We ran r²SCAN on La₂MnPd₃P₄ (P4̄m2, tetragonal) and found that its formation energy from the elements is -1.05 eV per atom.
We ran r2SCAN+U on LiEuUF₈ (I4̄, tetragonal) and found that its partial DOS of Eu 5d states at EF per eV and Eu atom is 0.021, its partial DOS of Eu 4f states at EF per eV and Eu atom is 4.79, its partial DOS of U 6d states at EF per eV and U atom is 0.019, its partial DOS of U 5f states at EF per eV and U atom is 4.60 and its partial DOS of F 2p states at EF per eV and F atom is 0.090.
When HfZrPt₄Zn₂ (P4/mmm, tetragonal) is calculated with r²SCAN, the unscreened free-carrier plasma energy ħω_p is 1.96 eV, the lowest plasmon energy is 13.57 eV, the solar absorptance of an opaque sample is 44 %, the visible light transmittance of a 10 nm film is 17 %, the energy width ΔE of the hyperbolic window is 0.00 eV and the average interband ε₂ between 800 and 2500 nm is 36.
When Bi2Ti3(PO4)6 (R3) is calculated with r²SCAN, the atomic volume is 13.1 Å3/atom.
When Co₃Ni₄ (I4/mmm, tetragonal) is calculated with r²SCAN, the absorption cross section per unit volume of a small sphere in water from 400 to 700 nm is 13 μm²/μm³ and the absorption cross section per unit volume of a small sphere in water from 700 to 1350 nm is 3.5 μm²/μm³.
We ran r²SCAN on BaAuZn₂Al (I4mm, tetragonal) and found that its mean Bader charge on barium atoms is 1.26 e, its mean Bader charge on gold atoms is -1.34 e, its mean Bader charge on zinc atoms is -0.29 e and its mean Bader charge on aluminum atoms is 0.65 e.
We ran r2SCAN+rVV10 on CsNaTiS3 (C2/c) and found that its formation energy from the elements is -1.58 eV per atom.
We ran r2SCAN + spin-orbit coupling on RbKGeBr4 (I4mm) and found that its VB spin splitting is 0.00 meV, its linear spin-splitting coefficient for holes is 0.12 eV Å, its conduction band spin-splitting energy is 0.00 meV and its k-linear conduction-band spin-splitting coefficient is 0.11 eV Å.
We ran r²SCAN on SrCa₂Cu₆ (P6/mmm, hexagonal) and found that its L* value is 79, its CIELAB red-green coordinate a* is 0.00, its CIELAB b* is 3 and its CIELAB chroma C* is 3.
When SrMgGe2O6 (C2/c) is calculated with r²SCAN, the hole mass 9° off [101̄] is 2.9 mₑ, the hole mass 25° off [101] is 13 mₑ and the effective hole mass parallel to b is 17 mₑ.
We ran r²SCAN on Ta₄Ir₅ (I4/mmm, tetragonal) (remark: elastically unstable) and found that its elastic stiffness constant C11 is 260 GPa, its elastic stiffness constant C12 is 410 GPa, its elastic stiffness constant C13 is 239 GPa, its elastic stiffness constant C33 is 402 GPa, its elastic stiffness constant C44 is 196 GPa and its elastic stiffness constant C66 is 139 GPa.
When RhTa₃S₆ (P6₃22, hexagonal) is calculated with r²SCAN, the mean Bader charge on rhodium atoms is 0.50 e, the mean Bader charge on tantalum atoms is 1.69 e and the mean Bader charge on sulfur atoms is -0.93 e.
When SnSiTe₃ (C2/m, monoclinic) is calculated with HSE, the computed direct band gap is 0.65 eV, the computed Eg (with SOC) is 0.24 eV and the computed direct band gap with SOC is 0.60 eV.
We ran r²SCAN on Sc₂VGaC (P4/mmm, tetragonal) and found that its real part of the dielectric constant at a wavelength of 633 nm is 9.6 and its imaginary part of the relative permittivity at 633 nm is 19.
When C₂₃H₃₄O₃ (P1, triclinic) is calculated with r2SCAN+rVV10 shifted to the HSE06 gap, the n at 589 nm along the indicatrix axis 37° from the crystallographic c axis is 1.60, the n(589 nm) at 28° from the b axis is 1.70 and the n at 589 nm along the indicatrix axis 53° from the crystallographic c axis is 1.72.
When Y₂CrVO₈ (F222, orthorhombic) is calculated with r2SCAN+U, the effective density of states in the valence band at room temperature is 3.3e+20 cm^-3, the energy separation to the next valence band of the same spin is 2.01 eV and the E_VBM − E_VBM(opposite spin) is 2.03 eV.
When Ti3Fe2Ag (P4/mmm) is calculated with r²SCAN, the NN Ti–Fe separation is 2.54 angstrom and the NN Ti–Ag separation is 2.90 angstrom.
When CoRhSe₄ (P2₁/c, monoclinic) is calculated with r²SCAN, the net magnetization is 0.32 μB/atom.
We ran HSE on Ca4CrN4 (P-1) and found that its computed direct band gap is 1.69 eV.
When Sr3NiGa3 (C2/m) is calculated with r²SCAN, the elastic stiffness constant C44 is 19.9 GPa, the elastic stiffness constant C55 is 26.0 GPa, the elastic stiffness constant C66 is 15.1 GPa, the elastic stiffness constant C15 is 2.0 GPa, the elastic stiffness constant C25 is 7.3 GPa and the elastic stiffness constant C35 is -3.8 GPa.
We ran r²SCAN on CrMnAs₂ (Pmma, orthorhombic) and found that its net magnetization is 1.72 μB/atom.
When RbNa2I3 (Immm) is calculated with r2SCAN+rVV10, the mean Bader charge on rubidium atoms is 0.84 e, the mean Bader charge on sodium atoms is 0.86 e and the mean Bader charge on iodine atoms is -0.86 e.
We ran r²SCAN on MgPdPt (Pnma, orthorhombic) and found that its ε″ (interband, 3 eV) is 11 and its ε″ (interband, 5 eV) is 5.5.
We ran r2SCAN+rVV10 on Lu₂CAt₂ (P3̄m1, trigonal) and found that its NN Lu–C separation is 2.53 angstrom and its NN Lu–At separation is 3.12 angstrom.
When TaNb₂Se₆ (C2/m, monoclinic) is calculated with r2SCAN+rVV10, the partial DOS of Ta 5d states at EF per eV and Ta atom is 0.59, the partial DOS of Nb 4d states at EF per eV and Nb atom is 1.01 and the partial DOS of Se 4p states at EF per eV and Se atom is 0.17.
When La₂NiPtP₂ (P6̄m2, hexagonal) is calculated with r²SCAN, the bulk modulus K is 118 GPa.
We ran HSE on half-Heusler GdNiBi and found that its computed direct band gap is 1.22 eV and its computed Eg (with SOC) is 0.27 eV.
We ran r2SCAN+rVV10 on C₁₀H₁₀Cl₂N₂Si (P1̄, triclinic) and found that its conduction-band density-of-states effective mass is 4.2 mₑ, its electron effective density of states (Nc) at room temperature is 2.2e+20 cm^-3, its spacing of the two lowest CBs is 0.19 eV, its hole effective mass is 13 mₑ, its hole DOS mass mdh is 11 mₑ and its effective density of states in the valence band at room temperature is 8.8e+20 cm^-3.
We ran r2SCAN+rVV10 on C₆H₆Cl₅NZr (P2₁/c, monoclinic) and found that its n(C 2p) per atom summed over filled states is 2.8, its C 2p-band center vs. VBM (occupied states) is -4.55 eV, its n(Cl 3p) per atom summed over filled states is 5.3 and its Cl 3p-band center vs. VBM (occupied states) is -2.86 eV.
We ran r²SCAN on HfCo₄Rh (F4̄3m, cubic) and found that its ε″ (interband, 3 eV) is 20 and its ε″ (interband, 5 eV) is 10.
We ran r²SCAN on Au₃Sn₄ (C2/m, monoclinic) and found that its elastic stiffness constant C46 is -2.3 GPa.
When C₂₀H₁₄Br₂ (P2₁/c, monoclinic) is calculated with r2SCAN+rVV10, the effective mass of holes at 4° to the a-axis is 1.3 mₑ, the hole effective mass at 4° from the normal to the ab plane is 7.1 mₑ and the effective hole mass parallel to b is 7.5 mₑ.